Simulation summary

When ZrCu7Al5 (Imm2, orthorhombic) is calculated with r²SCAN, the mean energy of a set of vacancies is 1.49 eV.
When Ir2Pt (P-3m1, trigonal) is calculated with r²SCAN, the mean energy of a set of vacancies is 1.06 eV.
We ran r²SCAN on MnCuAl2 (P4/mmm) and found that its mean energy of a set of vacancies is 0.71 eV.
We ran r²SCAN on La3Ni3Cu (Cmcm, orthorhombic) and found that its mean energy of a set of vacancies is 0.99 eV.
We ran r²SCAN on Mn3GaAl2 (Cmmm, orthorhombic) and found that its mean energy of a set of vacancies is 1.51 eV.
We ran r²SCAN on CsCl-type Mg0.5Hg0.5 and found that its mean energy of a set of vacancies is 0.34 eV.
We ran r²SCAN on La3Ni3Sn (P6_3/m, hexagonal) and found that its mean energy of a set of vacancies is 1.66 eV.
We ran r²SCAN on LuCoAl (Amm2, orthorhombic) and found that its mean energy of a set of vacancies is 1.50 eV.
We ran r²SCAN on ScCuGe (P-62m, hexagonal) and found that its mean energy of a set of vacancies is 1.69 eV.
When Fe2Rh5Si (Pbam, orthorhombic) is calculated with r²SCAN, the mean energy of a set of vacancies is 1.81 eV.
We ran r²SCAN on Mn2Co3Al (Cmmm, orthorhombic) and found that its mean energy of a set of vacancies is 1.70 eV.
When Fe3Pd5 (Cmmm, orthorhombic) is calculated with r²SCAN, the mean energy of a set of vacancies is 1.34 eV.
When La2Ga2Ge (Cmcm, orthorhombic) is calculated with r²SCAN, the mean energy of a set of vacancies is 1.62 eV.
When GdCd5 (Cmmm, orthorhombic) is calculated with r²SCAN, the mean energy of a set of vacancies is 0.73 eV.
When CaAl5 (P6/mmm, hexagonal) is calculated with r²SCAN, the mean energy of a set of vacancies is 0.58 eV.
We ran r²SCAN on Mn3FeSi4 (R3, rhombohedral) and found that its mean energy of a set of vacancies is 1.37 eV.